In-Ga-O in the amorphous phase (In:Ga at. ratio 1:2), Ga atom (bonded to 5 O at 1.90 to 1.99 Å), defect-free, quenched sample 6 by r2SCAN with semicore states (remark: such values missed their lab check; a learned potential made the glass) => gallium-71 quadrupolar coupling C_Q 20.6 MHz
amorphous Ga2O3, Ga atom (bonded to 4 O at 1.80 to 1.86 Å), defect-free, quenched sample 5 by LAK on r2SCAN geometries (remark: such values missed their lab check; a learned potential made the glass) => gallium-71 quadrupolar coupling C_Q 12.9 MHz
amorphous InGaZnO_x (In/Ga/Zn molar ratio 1/4/1), Ga atom (bonded to 4 O; 3.93 Å from the defect) at an O vacancy (charge 0; the missing O was bonded to 3 Ga; nearest metals Ga at 1.4 Å, Ga at 1.7 Å, Ga at 2.4 Å, Ga at 3.5 Å and In at 3.6 Å) by r2SCAN meta-GGA (remark: such values missed their lab check; a learned potential made the glass) => gallium-71 quadrupolar coupling C_Q -16.9 MHz, quadrupole asymmetry parameter η 0.74
amorphous InGaZnO_x (In/Ga/Zn molar ratio 3/2/1), Ga atom (bonded to 5 O at 1.87 to 2.07 Å), defect-free, quenched sample 3 by LAK on r2SCAN geometries (remark: such values missed their lab check; a learned potential made the glass) => gallium-71 quadrupolar coupling C_Q 19.1 MHz
amorphous In-Ga-Zn oxide (In:Ga:Zn = 1:3:2), Ga atom (bonded to 4 O; 3.76 Å from the defect) at interstitial H (charge -1; as H on metal; nearest metals Ga at 1.8 Å, In at 1.9 Å, Ga at 3.1 Å, Ga at 3.3 Å and Ga at 3.3 Å) by r2SCAN meta-GGA (remark: such values missed their lab check; a learned potential made the glass; usually not the lowest form at this charge; includes a lasting rearrangement of the glass) => gallium-71 quadrupolar coupling C_Q -16.5 MHz, quadrupole asymmetry parameter η 0.63
amorphous In-Ga-Zn oxide (In:Ga:Zn = 1:3:6), Ga atom (bonded to 4 O at 1.79 to 1.88 Å), defect-free, quenched sample 7 by r2SCAN with semicore states (remark: such values missed their lab check; a learned potential made the glass) => gallium-71 quadrupolar coupling C_Q -18.1 MHz
Ga-Zn-O in the amorphous phase (Ga:Zn at. ratio 2:1), Ga atom (bonded to 4 O; 3.76 Å from the defect) at interstitial H (charge -1; as H on metal; nearest metals Ga at 1.7 Å, Ga at 1.8 Å, Zn at 2.7 Å, Zn at 3.0 Å and Ga at 3.1 Å) by HSE06 on r2SCAN geometries (remark: such values missed their lab check; a learned potential made the glass; usually not the lowest form at this charge) => gallium-71 quadrupolar coupling C_Q -18.9 MHz
amorphous InGaZnO_x (In/Ga/Zn molar ratio 1/2/1), Ga atom (bonded to 4 O; 3.46 Å from the defect) at an O vacancy holding one H (charge +1; as H on metal; the missing O was bonded to 1 In and 2 Ga; nearest metals Ga at 1.9 Å, In at 2.1 Å, Ga at 2.4 Å, Zn at 2.8 Å and In at 3.6 Å) by LAK on r2SCAN geometries (remark: such values missed their lab check; a learned potential made the glass) => gallium-71 quadrupolar coupling C_Q 20.9 MHz
amorphous In-Ga-Zn oxide (In:Ga:Zn = 2:1:3), Ga atom (bonded to 4 O; 2.97 Å from the defect) at an O vacancy (charge +2; the missing O was bonded to 1 Ga and 3 Zn; nearest metals Zn at 2.3 Å, Zn at 2.4 Å, Zn at 2.6 Å, Ga at 3.0 Å and Zn at 3.4 Å) by HSE06 on r2SCAN geometries (remark: such values missed their lab check; a learned potential made the glass) => gallium-71 quadrupolar coupling C_Q 15.7 MHz
In-Ga-O in the amorphous phase (In:Ga at. ratio 2:1), Ga atom (bonded to 5 O; 3.31 Å from the defect) at interstitial H (charge -1; as a hydroxyl; nearest metals In at 2.6 Å, In at 2.6 Å, In at 2.6 Å, Ga at 2.8 Å and In at 2.9 Å) by HSE06 on r2SCAN geometries (remark: such values missed their lab check; a learned potential made the glass; it may ionize in a larger cell; metals trap two of the electrons, and in HSE06 such forms are almost never as stable as charge +1; the sign means little, as η is near 1) => gallium-71 quadrupolar coupling C_Q 8.5 MHz
amorphous InGaZnO_x (In/Ga/Zn molar ratio 2/3/1), Ga atom (bonded to 4 O; 2.26 Å from the defect) at interstitial H (charge -1; as H on metal; nearest metals Ga at 1.6 Å, Ga at 2.3 Å, Ga at 2.5 Å, Ga at 2.7 Å and Ga at 3.0 Å) by r2SCAN meta-GGA (remark: such values missed their lab check; a learned potential made the glass; usually not the lowest form at this charge; the sign means little, as η is near 1) => gallium-71 quadrupolar coupling C_Q -10.0 MHz, quadrupole asymmetry parameter η 0.99
Ga-Zn-O in the amorphous phase (Ga:Zn at. ratio 5:1), Ga atom (bonded to 5 O; 3.92 Å from the defect) at an O vacancy holding two H (charge +2; as one H on metal and a hydroxyl; the missing O was bonded to 3 Ga; nearest metals Ga at 1.9 Å, Ga at 2.0 Å, Ga at 2.1 Å, Zn at 3.0 Å and Ga at 3.1 Å) by LAK on r2SCAN geometries (remark: such values missed their lab check; a learned potential made the glass) => gallium-71 quadrupolar coupling C_Q -17.2 MHz
Ga-Zn-O in the amorphous phase (Ga:Zn at. ratio 1:1), Ga atom (bonded to 4 O; 3.91 Å from the defect) at an O vacancy holding two H (charge 0; as two H on metals; the missing O was bonded to 2 Ga and 1 Zn; nearest metals Ga at 1.7 Å, Ga at 2.9 Å, Ga at 3.1 Å, Zn at 3.6 Å and Ga at 3.7 Å) by LAK on r2SCAN geometries (remark: such values missed their lab check; a learned potential made the glass; includes a lasting rearrangement of the glass) => gallium-71 quadrupolar coupling C_Q -12.1 MHz
In-Ga-O in the amorphous phase (In:Ga at. ratio 1:1), Ga atom (bonded to 4 O; 3.42 Å from the defect) at interstitial H (charge -1; as a hydroxyl; nearest metals Ga at 2.3 Å, Ga at 2.6 Å, In at 2.6 Å, In at 2.9 Å and Ga at 3.1 Å) by LAK on r2SCAN geometries (remark: such values missed their lab check; a learned potential made the glass; metals trap two of the electrons, and in HSE06 such forms are almost never as stable as charge +1; includes a lasting rearrangement of the glass) => gallium-71 quadrupolar coupling C_Q 12.3 MHz
InGaZnO4 (amorphous, quench rate = 3 K/ps), Ga atom (bonded to 4 O; 2.72 Å from the defect) at an O vacancy (charge +2; the missing O was bonded to 3 Ga; nearest metals Ga at 1.6 Å, Ga at 2.1 Å, Ga at 2.7 Å, Ga at 2.7 Å and In at 3.2 Å) by LAK on r2SCAN geometries (remark: such values missed their lab check; a learned potential made the glass; includes a lasting rearrangement of the glass) => gallium-71 quadrupolar coupling C_Q -10.3 MHz
Ga-Zn-O in the amorphous phase (Ga:Zn at. ratio 1:2), Ga atom (bonded to 4 O; 3.66 Å from the defect) (the lower in coupling of 2 such) at interstitial H (charge -1; as H on metal; nearest metals Ga at 1.6 Å, Ga at 2.4 Å, Zn at 3.0 Å, Zn at 3.2 Å and Zn at 3.3 Å) by r2SCAN meta-GGA (remark: such values missed their lab check; a learned potential made the glass; usually not the lowest form at this charge; includes a lasting rearrangement of the glass) => gallium-71 quadrupolar coupling C_Q -7.1 MHz, quadrupole asymmetry parameter η 0.80
amorphous In-Ga-Zn oxide (In:Ga:Zn = 2:1:2), Ga atom (bonded to 4 O; 3.10 Å from the defect) at interstitial H (charge -1; as H on metal; nearest metals Zn at 1.7 Å, Ga at 2.0 Å, Zn at 2.0 Å, Ga at 3.1 Å and Zn at 3.2 Å) by HSE06 on r2SCAN geometries (remark: such values missed their lab check; a learned potential made the glass; usually not the lowest form at this charge) => gallium-71 quadrupolar coupling C_Q -7.5 MHz
amorphous In-Ga oxide (In:Ga = 1:5), Ga atom (bonded to 4 O; 3.52 Å from the defect) at an O vacancy holding one H (charge -1; as H on metal; the missing O was bonded to 1 In and 2 Ga; nearest metals In at 1.9 Å, Ga at 2.0 Å, Ga at 2.8 Å, Ga at 3.5 Å and Ga at 3.6 Å) by HSE06 on r2SCAN geometries (remark: such values missed their lab check; a learned potential made the glass; it may ionize in a larger cell; metals trap two of the electrons, and in HSE06 such forms are almost never as stable as charge +1) => gallium-71 quadrupolar coupling C_Q 16.4 MHz
amorphous InGaZnO_x (In/Ga/Zn molar ratio 10/1/1), Ga atom (bonded to 4 O at 1.82 to 1.90 Å), defect-free, quenched sample 5 by LAK on r2SCAN geometries (remark: such values missed their lab check; a learned potential made the glass) => gallium-71 quadrupolar coupling C_Q 19.1 MHz